Simulation summary

## (0001) surface of β-Si3N4 with NH2 and NH coverages of 6.0 and 6.0 nm⁻², N atom (in C5H15N2Si; bonded to 2 C and Si; one of 2 alike) of the adsorbed product of the step N-H* + SiMe2(NMe2)2 → N-SiMe(NMe2)2* + CH4, adsorbed at an areal density of 0.67/nm²
HSE06 ΔSCF on r2SCAN+rVV10 geometries results
remark: its lab check passed, but had no case like this; the product may have lower forms
core-level N 1s binding energy (from the vacuum level of the adsorbate-free surface, calibrated to one measured line): 402.50 eV
core-level N 1s binding-energy shift (relative to the substrate's own line): 2.07 eV

## OH-terminated amorphous SiO2 (4.1 OH nm⁻²), N atom (in C6H6N; bonded to H and C, and to Si of the surface) of the adsorbed product of the step OH* + aniline → NHPh* + H2O, adsorbed at an areal density of 0.69/nm²
r2SCAN ΔSCF on r2SCAN+rVV10 geometries results
remark: its lab check passed, but had no case like this; one small patch, and a learned potential made the glass; the surface is metastable, as it has a lower form; the product may have lower forms
core-level N 1s binding energy (from the vacuum level of the adsorbate-free surface, calibrated to one measured line): 404.59 eV